Task: estimate the r2SCAN+rVV10 result for C₂₂H₃₂CuF₂N₄O₆ (P1̄).
Answer: shortest N–Cu bond length 2.01 angstrom

Q: What does r²SCAN give for GaInZn₂La₂ (P3m1)?
A: The shortest Zn–Ga bond length is 2.75 angstrom, the shortest Zn–In bond length is 2.75 angstrom, the shortest La–Zn bond length is 3.14 angstrom and the shortest La–Ga bond length is 3.15 angstrom.

Task: estimate the r2SCAN+rVV10 result for Ba6RhAs2Cl3 (C2/m).
Answer: shortest Ba–Rh bond length 3.06 angstrom, shortest Ba–As bond length 3.20 angstrom and shortest Ba–Cl bond length 3.33 angstrom

Q: What does r²SCAN give for MgPd6Zn (P4/mmm)?
A: The nearest-neighbour Pd–Pd distance is 2.71 angstrom, the shortest Pd–Zn bond length is 2.74 angstrom and the shortest Mg–Pd bond length is 2.75 angstrom.

Task: estimate the r2SCAN+rVV10 result for ScTl₅S₄ (C2/m).
Answer: shortest Sc–S bond length 2.62 angstrom and shortest Tl–S bond length 2.81 angstrom

Q: What does r²SCAN give for NpCu₂O₄ (C2/m)?
A: The shortest Cu–O bond length is 1.83 angstrom and the shortest Np–O bond length is 2.00 angstrom.

Task: estimate the r²SCAN result for Rb₄IO₆ (R3̄c).
Answer: shortest I–O bond length 1.89 angstrom and shortest Rb–O bond length 2.80 angstrom

Task: estimate the r2SCAN+U result for GaTiF6 (P-1).
Answer: shortest Ga–F bond length 1.88 angstrom and shortest Ti–F bond length 1.95 angstrom

Q: What does r2SCAN+rVV10 give for TiAgCsTe₃ (P2₁/m)?
A: The shortest Ti–Te bond length is 2.71 angstrom, the shortest Ag–Te bond length is 2.75 angstrom and the shortest Cs–Te bond length is 3.76 angstrom.

Task: estimate the r²SCAN result for Ti₆NiN₄ (Cmcm).
Answer: shortest Ti–N bond length 2.03 angstrom and shortest Ni–Ti bond length 2.42 angstrom

Task: estimate the r²SCAN result for MgCa₂SrF₈ (P2/m).
Answer: shortest Mg–F bond length 2.08 angstrom, shortest Ca–F bond length 2.29 angstrom and shortest Sr–F bond length 2.39 angstrom

Task: estimate the r²SCAN result for AlMgBaSi₂ (I4̄m2).
Answer: nearest-neighbour Si–Si distance 2.67 angstrom, shortest Al–Si bond length 2.69 angstrom, shortest Mg–Si bond length 2.69 angstrom and shortest Ba–Si bond length 3.42 angstrom

Q: What does r2SCAN+rVV10 give for MnFr₂Te₂S₆ (P3̄c1)?
A: The shortest Te–S bond length is 2.36 angstrom, the shortest Mn–S bond length is 2.59 angstrom and the shortest Fr–S bond length is 3.57 angstrom.

Q: What does r2SCAN+U give for Li₂Mn₅P₄O₁₆ (P1̄)?
A: The shortest P–O bond length is 1.51 angstrom, the shortest Li–O bond length is 1.98 angstrom and the shortest Mn–O bond length is 1.98 angstrom.

Q: What does r2SCAN+U give for RuCuO₄ (P2₁/c)?
A: The shortest Ru–O bond length is 1.83 angstrom and the shortest Cu–O bond length is 1.87 angstrom.

Task: estimate the r²SCAN result for Zn₂Rb₂Cs₄O₅ (C2/m).
Answer: shortest Zn–O bond length 1.88 angstrom, shortest Rb–O bond length 2.74 angstrom and shortest Cs–O bond length 2.91 angstrom

Q: What does r2SCAN+U give for Cr₂Al₄O₉ (P3̄c1)?
A: The shortest Al–O bond length is 1.86 angstrom and the shortest Cr–O bond length is 1.96 angstrom.

Task: estimate the r²SCAN result for TlAsOF4 (P21/c).
Answer: shortest As–F bond length 1.75 angstrom, shortest As–O bond length 1.80 angstrom and shortest Tl–F bond length 2.81 angstrom

Q: What does r2SCAN+rVV10 give for Sn₂InGeTe₄ (P2/m)?
A: The shortest Ge–Te bond length is 3.03 angstrom, the shortest In–Te bond length is 3.08 angstrom and the shortest Sn–Te bond length is 3.11 angstrom.

Q: What does r2SCAN+U give for Cu₂YKO₄ (P4/mmm)?
A: The shortest Cu–O bond length is 1.93 angstrom, the shortest Y–O bond length is 2.39 angstrom and the shortest K–O bond length is 2.84 angstrom.

Q: What does r2SCAN+rVV10 give for PuInCaBr₆ (P3̄1c)?
A: The shortest Ca–Br bond length is 2.88 angstrom, the shortest Pu–Br bond length is 2.88 angstrom and the shortest In–Br bond length is 3.24 angstrom.

Q: What does r²SCAN give for SnGa₃Ni₁₂ (P4/mmm)?
A: The shortest Ni–Ga bond length is 2.49 angstrom, the nearest-neighbour Ni–Ni distance is 2.49 angstrom and the shortest Ni–Sn bond length is 2.54 angstrom.

Task: estimate the r²SCAN result for In₆PtGe₂O₉ (Fm3̄m).
Answer: shortest Ge–O bond length 1.76 angstrom, shortest In–O bond length 2.32 angstrom and shortest Pt–In bond length 2.64 angstrom

Task: estimate the r²SCAN result for Hf5RuZn4 (P4/mmm).
Answer: shortest Hf–Ru bond length 2.81 angstrom and shortest Hf–Zn bond length 2.83 angstrom

Task: estimate the r2SCAN+rVV10 result for SnSeCl (P1̄).
Answer: shortest Sn–Cl bond length 2.39 angstrom and shortest Sn–Se bond length 2.47 angstrom

Q: What does r²SCAN give for MnCaOS (P6₃mc)?
A: The shortest Mn–O bond length is 1.93 angstrom, the shortest Ca–O bond length is 2.30 angstrom and the shortest Mn–S bond length is 2.41 angstrom.

Q: What does r²SCAN give for Pt₃Fe (C2/m)?
A: The shortest Fe–Pt bond length is 2.68 angstrom and the nearest-neighbour Pt–Pt distance is 2.72 angstrom.

Task: estimate the r2SCAN+rVV10 result for TlKB₂Cl₈ (R3̄).
Answer: shortest B–Cl bond length 1.85 angstrom, shortest K–Cl bond length 3.17 angstrom and shortest Tl–Cl bond length 3.31 angstrom

Q: What does r²SCAN give for Cu2MnSnSe2S2 (C2)?
A: The shortest Cu–S bond length is 2.28 angstrom, the shortest Mn–S bond length is 2.42 angstrom, the shortest Cu–Se bond length is 2.44 angstrom and the shortest Sn–S bond length is 2.46 angstrom.

Q: What does r²SCAN give for V₄BiEu₃O₁₆ (C222)?
A: The shortest V–O bond length is 1.71 angstrom, the shortest Eu–O bond length is 2.36 angstrom and the shortest Bi–O bond length is 2.39 angstrom.

Task: estimate the r²SCAN result for GaCo₃Mn₂ (P3̄m1).
Answer: shortest Mn–Co bond length 2.45 angstrom and shortest Co–Ga bond length 2.47 angstrom

Q: What does r²SCAN give for Sc₂Ce₂Si₂C (I4/mmm)?
A: The shortest Sc–C bond length is 2.23 angstrom, the shortest Ce–C bond length is 2.59 angstrom and the shortest Sc–Si bond length is 2.97 angstrom.